DFT results

Q: What does HSE06 at r²SCAN's lattice give for Al on Sc's site next to a vacancy of Sc in cubic Sc2O3 (space group Ia-3) (charge 0, C1 symmetry)?
A: The mean distance from Al to 2 O neighbours (for the defect's Al) is 1.815 Å and the bond length O-O (at the defect) is 1.306 Å.

Q: What does r2SCAN give for a complex of Al incorporated on the Y sublattice and Ge incorporated on the Y sublattice in cubic yttrium oxide (space group Ia-3, No. 206) (charge state +1, C1 symmetry)?
A: The mean distance from Al to 2 O neighbours (for the defect's Al) is 1.856 Å and the net spin moment is 0 μB.